Computed values

| crystal | space group | case | functional | work function Φ [eV] |
|---|---|---|---|---|
| (150) TmNi2RuBe2 surface | Cmmm, no. 65 | spin-restricted | r2SCAN | 3.8 |
| (130) Ti3P surface | I-4, no. 82 | - | r2SCAN | 3.4 |
| (102) Er2MgIr3 surface | P4/mmm, no. 123 | - | r2SCAN | 3.6 |
| (201) cementite-type Pd3P surface | - | - | r2SCAN | 4.8 |